formula, space group, system, theory, result
CoAl, C2/m, "(001) surface, 7.8 Å film", GGA-PBEsol, mean distance to the nearest neighbour 2.439 Å; distance between the film's outermost nuclei 6.302 Å; shortest distance between two atoms 2.435 Å
Hf2ZrTiN4Br4, Fmm2, "two-dimensional crystal, 1 layer", r2SCAN+D3(BJ), mean distance to the nearest neighbour 2.269 Å; height between the outermost atoms 5.805 Å; lattice constant a 7.040 Å; lattice constant b 8.095 Å
AgZr2, I4/mmm, "(001)-oriented surface, 18.2 Å film", GGA-PBE, mean distance to the nearest neighbour 3.017 Å; distance between the film's outermost nuclei 15.88 Å; shortest distance between two atoms 2.995 Å
2H-WS2, P63/mmc, "sheet, 3 layers", r2SCAN+rVV10, mean distance to the nearest neighbour 2.409 Å; height between the outermost atoms 15.67 Å; mean spacing of the layers 6.273 Å
InGa2As3, Imm2, "(100)-oriented surface, 6.1 Å film", LDA, mean distance to the nearest neighbour 2.460 Å; distance between the film's outermost nuclei 4.680 Å; shortest distance between two atoms 2.412 Å
TiNbO4, Cmmm, "(100) surface, 13.2 Å film", r²SCAN, mean distance to the nearest neighbour 1.913 Å; distance between the film's outermost nuclei 12.85 Å; shortest distance between two atoms 1.816 Å
CoPd, -, "thin film exposing the (11-20) face, about 8 Å thick, with Fe for the outermost Pd", GGA-PBEsol, mean distance to the nearest neighbour 2.389 Å; height between the outermost atoms 6.302 Å; distance from a replaced site to the nearest atom of the rest of the film 2.463 Å
GaN (gallium nitride), R-3m, "(11-20)-oriented surface, 9.4 Å film", GGA-PBEsol, mean distance to the nearest neighbour 1.691 Å; distance between the film's outermost nuclei 7.805 Å; shortest distance between two atoms 1.405 Å
TaN (tantalum nitride), -, "thin film exposing the (10-10) face, about 7 Å thick, with V for the outermost Ta", LDA, mean distance to the nearest neighbour 2.010 Å; height between the outermost atoms 5.133 Å; distance from a replaced site to the nearest atom of the rest of the film 1.941 Å
ZrMoP2, Imm2, "(010)-oriented surface, 5.1 Å film", GGA-PBEsol, mean distance to the nearest neighbour 2.435 Å; distance between the film's outermost nuclei 3.495 Å; shortest distance between two atoms 2.371 Å
NbO (niobium monoxide), Pm-3m, "(110)-oriented surface, 9.9 Å film", GGA-PBEsol, mean distance to the nearest neighbour 2.012 Å; distance between the film's outermost nuclei 8.556 Å; shortest distance between two atoms 1.944 Å
SiO2, -, "(100) film, about 8 Å thick, with Se for the outermost O", GGA-PBE, mean distance to the nearest neighbour 1.881 Å; height between the outermost atoms 9.827 Å; distance from a replaced site to the nearest atom of the rest of the film 2.374 Å
AlBN2, R3m, "(11-20)-oriented surface, 4.3 Å film", r²SCAN, mean distance to the nearest neighbour 1.570 Å; distance between the film's outermost nuclei 3.053 Å; shortest distance between two atoms 1.437 Å
PtNiZn2, -, "(110) film, about 9 Å thick ({101} on the underlying tetragonal axes), with Co for the outermost Ni", GGA-PBEsol, mean distance to the nearest neighbour 2.517 Å; height between the outermost atoms 6.720 Å; distance from a replaced site to the nearest atom of the rest of the film 2.456 Å
TiTaAl4, Amm2, "(010)-oriented surface, 5.9 Å film", GGA-PBEsol, mean distance to the nearest neighbour 2.737 Å; distance between the film's outermost nuclei 4.110 Å; shortest distance between two atoms 2.674 Å
L12 TiNi3, -, "(111)-oriented surface, 8.2 Å film", r²SCAN, mean distance to the nearest neighbour 2.461 Å; distance between the film's outermost nuclei 6.107 Å; shortest distance between two atoms 2.427 Å
TiGeSi, C2/c, "(001) surface, 4.3 Å film", GGA-PBEsol, mean distance to the nearest neighbour 2.504 Å; distance between the film's outermost nuclei 2.403 Å; shortest distance between two atoms 2.405 Å
VWN2, Imm2, "(100)-oriented surface, 7.1 Å film", GGA-PBE, mean distance to the nearest neighbour 2.056 Å; distance between the film's outermost nuclei 5.470 Å; shortest distance between two atoms 1.978 Å
Sc4InN5, Immm, "(010) surface, 4.5 Å film", r²SCAN, mean distance to the nearest neighbour 2.169 Å; distance between the film's outermost nuclei 2.441 Å; shortest distance between two atoms 2.116 Å
Al5InGa2Se8, -, sheet, GGA-PBE, mean distance to the nearest neighbour 2.469 Å; height between the outermost atoms 5.023 Å; lattice constant a 7.642 Å; lattice constant b 13.24 Å; mean distance from In to its 4 nearest neighbours 2.675 Å; mean distance from Al to its 4 nearest neighbours 2.493 Å
KLaTi2O6, I-42m, "(100)-oriented surface, 5.5 Å film", GGA-PBE, mean distance to the nearest neighbour 1.989 Å; distance between the film's outermost nuclei 4.636 Å; shortest distance between two atoms 1.783 Å
TaMn, Cmmm, "(100)-oriented surface, 11.1 Å film", GGA-PBE, mean distance to the nearest neighbour 2.547 Å; distance between the film's outermost nuclei 9.645 Å; shortest distance between two atoms 2.478 Å
Nb3B2, P4/mbm, "(100) surface, 6.2 Å film", GGA-PBEsol, mean distance to the nearest neighbour 2.125 Å; distance between the film's outermost nuclei 4.891 Å; shortest distance between two atoms 1.756 Å
AlTaO4, C2/m, "(100) surface, 5.8 Å film", r²SCAN, mean distance to the nearest neighbour 1.836 Å; distance between the film's outermost nuclei 4.063 Å; shortest distance between two atoms 1.784 Å